First-principles data

Task: estimate the PBEsol result for W₃Te in Pm3̄n, No. 223.
Answer: enthalpy of formation 0.75 eV per atom

Task: estimate the PET-OMAD-S (machine-learned potential) result for Mg2Cd3ZnSe6 in C222.
Answer: enthalpy of formation -0.79 eV per atom

Task: estimate the PET-OMat-S (machine-learned potential) result for Mo₄C₃ in R3m, No. 160.
Answer: enthalpy of formation -0.02 eV per atom

Q: What does MACE-MPA-0 (machine-learned potential) give for W₃Te₅S in Cm, No. 8 (remark: doubtful: it includes the strain energy of another functional's geometry)?
A: The enthalpy of formation is -0.18 eV per atom.

Q: What does WC give for Y₃Ca in P6̄m2, No. 187?
A: The enthalpy of formation is 0.05 eV per atom.

Task: estimate the r²SCAN-L result for TiNb2Si2C5 in R3m.
Answer: enthalpy of formation -0.05 eV per atom

Q: What does r2SCAN give for AlCaAs in I4/mmm, No. 139?
A: The enthalpy of formation is -0.69 eV per atom.

Task: estimate the SCAN result for potassium calcium bromide (KCaBr₃) in Cmcm, No. 63 (remark: doubtful: it includes the strain energy of another functional's geometry).
Answer: enthalpy of formation -2.31 eV per atom

Task: estimate the WC result for Hf₂SrBa₂O₇ in I4/mmm, No. 139.
Answer: enthalpy of formation -3.45 eV per atom

Q: What does LDA give for Hg3Zn2Se2Te3 in Imm2?
A: The enthalpy of formation is -0.30 eV per atom.

Q: What does r2SCAN give for BaAlSn in P-6m2?
A: The enthalpy of formation is -0.57 eV per atom.

Q: What does PBEsol give for InBNAs in R3m?
A: The enthalpy of formation is 0.16 eV per atom.